Computed values

At the rev-vdW-DF2//r2SCAN+rVV10 level, HfCl4 adsorbed on a full inhibitor layer of aniline (bound by aniline → C6H6N* + ½ H2; 4.0 per nm²), less one molecule per cell, on Ru(0001) + (2×2)-O_hcp at θ = 1/4 (1.76 nm² supercell) (remark: not checked against measurements) shows an adsorption energy for molecular (undissociated) adsorption, negative if favorable of -1.77 eV.
At the transition-state theory on optB88-vdW//r2SCAN+rVV10 level, the reaction CoCp(CO)2 → Co(CO)2* + C5H5* (CoCp(CO)2 = dicarbonyl(cyclopentadienyl)cobalt) at a full inhibitor layer of aniline (bound by aniline → C6H6N* + ½ H2; 5.4 per nm²) on bare copper(111) (1.48 nm² supercell, gas pressure 10 Pa) (remark: not checked against measurements; a surface atom is drawn up, over an unknown barrier; from a constrained structure, not a true saddle; its electronic state is in doubt; with estimated vibrations) shows an Arrhenius activation energy Ea with the adsorbed state as initial state, T = 250 °C of 2.79 eV, a base-10 logarithm of the unimolecular rate constant from the adsorbed state in s⁻¹ at 250 °C of -14.3 and a lg of the reactive collision probability at the surface at 250 °C of -27.5.
At the transition-state theory on r2SCAN+rVV10 level, SiH3(NSi2H6) adsorbed on a full inhibitor layer of butanethiol (bound by BuSH → C4H9S* + ½ H2; 6.1 per nm²), less one molecule per cell, on bare tungsten(110) (1.48 nm² supercell) (remark: not checked against measurements; the reference layer relaxed to a lower form; with estimated vibrations) shows a log10 of the molecular desorption rate constant in s⁻¹ at 150 °C of 12.6.
According to transition-state theory on ωB97M-V//r2SCAN+rVV10, the reaction Hf(NMe2)4 → HfC8H24N4(H)* (in which the surface's O-H bond parts, with what it took from the surface in brackets; Hf(NMe2)4 = tetrakis(dimethylamido)hafnium) at a full inhibitor layer of FC6H4NH2 (bound by FC6H4NH2 + OH* → C6H5NF* + H2O; 3.3 per nm²), less one molecule per cell, on non-crystalline HfO2 with 6.7 surface OH groups per square nanometer (1.19 nm² supercell, gas pressure 10 Pa) (remark: not checked against measurements; from a constrained structure, not a true saddle; one patch of a glass that a learned potential made; the product can fall back, so it assumes a further step that takes 1 s; with estimated vibrations) has a log10 of the net turnover frequency in s⁻¹ at 150 °C, neglecting competing reactions of -3.2, a log10 of the net turnover frequency in s⁻¹ at 250 °C, neglecting competing reactions of -6.5 and a log10 of the net turnover frequency in s⁻¹ at 350 °C, neglecting competing reactions of -8.8.